Formula & Case & Method & Born effective charge Z* of Nd (average) [e] & Born effective charge Z* of Zr (average) [e] & Born effective charge Z* of O (average) [e] \\
\hline
monoclinic P21/c ZrO$_2$ with 6.25% cation-site Nd doping and 1.56% of O sites vacant for charge compensation & on a (001) polar-phase template at +2% epitaxial strain, in its own energetically favored orientation, one Zr$_{30}$Nd$_2$O$_{63}$ quasirandom configuration & r²SCAN+rVV10 & 4.17 & 5.28 & -2.64 \\